First-principles data

[DFT (r2SCAN)] wolframite-type nickel molybdate, point defect Ir_Mo, substituted fraction x = 1/4 (remark: not the ground state): total magnetization of the cell = 7 μ_B, maximum atom-resolved spin moment = 1.589 μ_B
[rVV10] 1T-niobium ditelluride: E_form = -0.35 eV per atom
[hybrid DFT (HSE06)] Co3PdNi2 (P4/mmm), (101) surface, 9.8 Å film: vacuum work function = 4.23 eV
[DFT (PBEsol)] Pd7Ni5, (100) film, film thickness ~11 Å: mean density of states in a window of roughly ±0.2 eV centred on EF = 1.601 states/eV per atom, DOS spin polarization near EF = -68.85 %, maximum atom-resolved spin moment = 0.890 μ_B